crystal, symmetry, case, functional, remark, result
PdPtSn2S6, Cm, -, HSE12, -, theoretical band gap 2.30 eV
Ni8AuCuSn2, P3m1, -, DFT-PBEsol, -, volume 12.4 Å³/atom
ordered PbGe0.4Sn0.6, Imm2, +2% biaxial strain parallel to (010), MS1, -, density of states within about 0.2 eV of the Fermi level 0.231 states/eV per atom
Cs3RhF6, C2/m, +2% uniaxial strain along [010], SevenNet-0 (machine-learned potential), -, "energy relative to the unstrained cell 0.460 meV/atom; uniaxial stress, positive in tension 0.324 GPa"
Pb3SnHg2Te6, Cmmm, -, DFT-PBEsol, -, density of states within about 0.4 eV of the Fermi level 0.317 states/eV per atom
BeCu2GeS4, I-4, -0.5% biaxial strain parallel to (001), PET-OMat-S+D3(BJ) (machine-learned potential), -, volume 16.7 Å³/atom
AlVTa2O8, I-4, -, DFT (r2SCAN), -, net moment 0.17 μB/atom
K2SI3Br3, Fmm2, +0.8% biaxial strain in the (001) plane, DFT (LDA), -, "energy relative to the unstrained cell 0.380 meV/atom; mean in-plane stress, positive in tension 0.239 GPa"
Ba5Mn5O13, P4/m, same cell size and shape as Sr5Mn5O13, r2SCAN+rVV10, -, theoretical band gap 0.00 eV
SrTi2HfO6, P4/mmm, P = 2 GPa, DFT (LDA), -, volume 11.0 Å³/atom
Sc2Si4O11, P-1, P = 1.5 GPa, evGW0@r2SCAN, -, theoretical band gap 7.57 eV
Cd3SbBr3, Pm, -, MACE-MPA-0 (machine-learned potential), -, lowest optical phonon at the zone centre (negative if imaginary) 18.36 cm⁻¹
Ni5Al, Pmmn, -, rev-vdW-DF2, -, net moment 0.17 μB/atom
CS2, P42/mnm, -, DFT (LDA), doubtful, hole mass (harmonic mean over directions) 0.892 m_e
As4Te3, R-3m, -1.6% biaxial strain parallel to (0001), DFT (r2SCAN), -, volume 26.7 Å³/atom
C12H10Cl2HgN2O4, P-1, P = 2 GPa, HSE06+D3(BJ), -, mean electron mass 2.92 m_e